Computed values

Task: estimate the HSE06 hybrid DFT result for La12Pd25PtZn8 (Pm-3m).
Answer: N(E) within ~0.4 eV of EF 0.324 states/eV per atom

Task: estimate the r2SCAN meta-GGA result for a (0001) slab of Ti-W compound Ti2W3 (around 9 Å thick, {111} surface in the parent cubic setting, substitutional Ta on the outermost Ti sites).
Answer: N(E) within ~0.2 eV of EF 0.715 states/eV per atom

Q: What does r2SCAN meta-GGA give for a neutral O vacancy defect (Vac_O) in rubidium lanthanum molybdenum oxide RbLaMo2O8 (P4/nnc, no. 126) (24-atom cell, μi = μi(pure element))?
A: The energy of formation is 5.22 eV.

Q: What does v2-sregTM give for the Ni-Cu-Ga compound Ni3Cu2Ga (P-3m1, no. 164)?
A: The N(E) within ~0.2 eV of EF is 0.486 states/eV per atom.

Task: estimate the MACE-MPA-0 (machine-learned potential) result for the vanadium tungsten germanide V2WGe6 (C222, no. 21).
Answer: formation energy -0.10 eV/atom

Task: estimate the r2SCAN meta-GGA result for a neutral Sc interstitial in Sc7NiI12 (R-3) (40-atom cell).
Answer: total spin magnetic moment of the cell 3 μ_B and largest local spin magnetic moment μ_spin 0.618 μ_B

Q: What does r2SCAN meta-GGA give for the iron copper oxide FeCuO3 (R-3, no. 148) (remark: not the ground state)?
A: The net magnetic moment μ is 0.60 μB per atom.

Task: estimate the DFT (PBEsol) result for B substituting for C in Mg2Sc6C (Fm-3m) (1 in 4).
Answer: N(E) within ~0.4 eV of EF 1.194 states/eV per atom